Calculated properties

According to QSGW, orthorhombic PtSnS (Pca2₁) has a least direct gap by QSGW of 1.24 eV.

At the QSGW level, 1T-HfS2 (P-3m1) shows a least direct gap by QSGW of 3.19 eV.

At the QSGW level, orthorhombic GeNbCl₈ (Cmmm) shows a least direct gap by QSGW of 3.73 eV.

According to QSGW, orthorhombic LaBiO₄ (Cmc2₁) has a least direct gap by QSGW of 3.77 eV.